Calculated properties

With r2SCAN+rVV10, we obtain for CsPO₃ [P2₁/c] a theoretical density of 3.90 g cm⁻³, an E_compound − E_competing phases of -89 meV/atom and an E_coh per atom of 5.07 eV/atom.
Calculations on CuH₂F₄ [P2₁/c] with r2SCAN yield a theoretical density of 3.46 g cm⁻³, an E_compound − E_competing phases of 24 meV/atom and an E_coh per atom of 3.43 eV/atom.